Simulation summary

Formula  Symmetry  System  Theory  Remark  Result  observed
hexagonal Zr2AlB6  P6/mmm  dilute Cu impurity  DFT (r2SCAN)  -  E_sol(Cu) 1.30 eV; Cu solution enthalpy at saturation 1.93 eV; ΔV_rel(Cu) -3.5 Å3; enthalpy of solution at saturation relative to that from the pure element 0.63 eV  -
rhombohedral LiTaTeO6  R3  element: Na  hybrid DFT (HSE06)  -  mean sodium binding energy at interstitial sites 1.41 eV; average Na intercalation voltage 1.41 V; volumetric strain ΔV/V_0 due to filling with Na 13.3 %; theoretical band gap after filling with sodium 0.00 eV  -
BaCd2O3  Pmmn  -  DFT (r2SCAN)  -  theoretical VBM–CBM gap 0.92 eV  -
Sc4Ni3Ir  Pmmm  (001) surface  DFT (r2SCAN)  on the second side of (001), C next to Sc, H to Ni and Sc  activation barrier E_a for CH4(ads) dissociation calculated with the r2SCAN functional 0.61 eV; CH4 dissociation barrier starting from the gas-phase molecule at the r2SCAN level 0.484 eV; energy of the CH4 dissociation transition state with the r2SCAN functional 0.48 eV  -
monoclinic Sr3LaO4  C2/m  -  DFT (r2SCAN)  -  E_form -2.95 eV per atom  -
monoclinic yttrium oxide  -  (2 0 -1) face  r2SCAN+rVV10  -  semilocal EA 2.00 eV; ionization potential (semilocal DFT) 6.57 eV  Y2O3 (Ia-3): electron affinity = 1.84 eV
cubic Co3Sn7  Im-3m  -  DFT (r2SCAN)  -  volumetric mass density 8.69 g/cm³; energy above the convex hull of competing phases 123 meV per atom; E_coh 3.58 eV per atom; DOS(E_F) 0.32 per eV per atom  -
trigonal BaY2Se3  P-3m1  -  r2SCAN+rVV10  -  volumetric mass density 5.69 g/cm³; energy above the convex hull of competing phases 10 meV per atom; E_coh 5.32 eV per atom; DOS(E_F) 0.39 per eV per atom  -